Task: estimate the DFT (PBEsol) result for iron boride (Fe2B) (I4/mcm).
Answer: net moment 1.09 μB/atom
Experiment gives it a saturation moment per atom of 1.27 μB (extrapolated to 0 K).

Task: estimate the DFT (PBEsol) result for the Mn-In compound Mn5In (Cmmm).
Answer: net moment 0.54 μB/atom

Task: estimate the MS2 result for SrBiFeSnO6 (R3) (remark: not the ground state).
Answer: net moment 0.10 μB/atom

Q: What does DFT (r2SCAN) give for the Y-Co-Hg compound Y5CoHg4 (P4/mmm) (remark: doubtful)?
A: The net moment is 0.07 μB/atom.

Q: What does GAM give for Cu3Au-type Mn3Ge?
A: The net moment is 2.75 μB/atom.
Measurements on Mn3Ge (D0_22, I4/mmm) find a saturation moment per atom of 0.23 μB (298 K, composition Mn3.4Ge).

Q: What does hybrid DFT (HSE06) give for TaVSn2Se8 (P-1)?
A: The net moment is 0.16 μB/atom.

Q: What does hybrid DFT (HSE06) give for osmium aluminum oxide (OsAlO4) (P2_1/c) (remark: doubtful: a missing or small moment may come from starting with too little spin, or none)?
A: The net moment is 0.17 μB/atom.

Q: What does r2SCAN+rVV10 give for Ge2MnSe4 (C2/m) (↑↑ spin arrangement)?
A: The net moment is 0.49 μB/atom.